r²SCAN+rVV10 run on 2-atom Au cluster on bare NiSi(010), in the setting Pnma, whose b is the shortest axis, most stable isomer identified, with any surface reaction (remark: this method missed its lab check; may include a change of the surface itself; it reacts with the surface, and a lower structure may well be missing; the thin slab distorts; the surface is metastable, as it has a lower form) finished: per-atom dissociation energy of the supported cluster into isolated adatoms = -0.01 eV, formation energy per atom relative to the bulk metal = -0.25 eV, average binding energy per atom of the supported cluster, free-atom reference (positive = bound) = 4.07 eV
HSE06+D3(BJ)//r²SCAN+rVV10 run on Al_6/ML-MoS₂ (ML = monolayer), most favorable adsorption geometry found, cluster unreacted with the surface (remark: the same calculation in r2SCAN+rVV10 missed its lab check; a larger cell may hold a lower, longer shape; the program warned about an electronic state) finished: per-atom dissociation energy of the supported cluster into isolated adatoms = 0.71 eV
r²SCAN+rVV10 run on a 5-atom Sb cluster on bare TiN(111), ending in Ti, lowest form found, unreacted with the surface (remark: this method missed its lab check; a larger cell may hold a lower, longer shape; the slab's magnetism may be an artefact) finished: per-atom dissociation energy of the supported cluster into isolated adatoms = -0.06 eV, average binding energy per atom of the supported cluster, free-atom reference (positive = bound) = 4.77 eV, dissociation energy into adsorbed 3-atom and 2-atom clusters = -0.38 eV
PBEsol run on a 2-atom Ni cluster on monolayer 1T-SnS2, lowest form found, including any reaction with the surface (remark: the same calculation in r2SCAN+rVV10 missed its lab check; an atom lies within the surface; it reacts with the surface, and a lower structure may well be missing) finished: per-atom dissociation energy of the supported cluster into isolated adatoms = -0.14 eV, formation energy per atom relative to the bulk metal = 0.36 eV, average binding energy per atom of the supported cluster, free-atom reference (positive = bound) = 5.10 eV
HSE06+D3(BJ)//r²SCAN+rVV10 run on m-HfO₂(-111)-supported Ru_4 cluster (bare support), most favorable adsorption geometry found, cluster unreacted with the surface (remark: the same calculation in r2SCAN+rVV10 missed its lab check; rests on an intact structure that is metastable against reacting with the surface; the program warned about an electronic state) finished: per-atom dissociation energy of the supported cluster into isolated adatoms = 1.29 eV
PBEsol run on In_3/h-BN monolayer, most favorable adsorption geometry found, cluster unreacted with the surface (remark: the same calculation in r2SCAN+rVV10 missed its lab check) finished: per-atom dissociation energy of the supported cluster into isolated adatoms = 0.95 eV, reaction energy for cluster(N) → cluster(N−1) + isolated adatom, all adsorbed = 1.47 eV, average binding energy per atom of the supported cluster, free-atom reference (positive = bound) = 1.17 eV
r²SCAN+rVV10 run on cluster of 3 W atoms on Ti(0001), most favorable adsorption geometry found, cluster unreacted with the surface (remark: this method missed its lab check; rests on an intact structure that is metastable against reacting with the surface; the slab's magnetism may be an artefact) finished: per-atom dissociation energy of the supported cluster into isolated adatoms = 0.96 eV, reaction energy for cluster(N) → cluster(N−1) + isolated adatom, all adsorbed = 1.79 eV, formation energy per atom relative to the bulk metal = 1.91 eV, average binding energy per atom of the supported cluster, free-atom reference (positive = bound) = 6.44 eV
r²SCAN+rVV10 run on cluster of 2 Ni atoms on Al(111), most favorable adsorption geometry found, cluster unreacted with the surface (remark: this method missed its lab check) finished: per-atom dissociation energy of the supported cluster into isolated adatoms = 0.23 eV, reaction energy for cluster(N) → cluster(N−1) + isolated adatom, all adsorbed = 0.46 eV, formation energy per atom relative to the bulk metal = 0.76 eV, average binding energy per atom of the supported cluster, free-atom reference (positive = bound) = 4.09 eV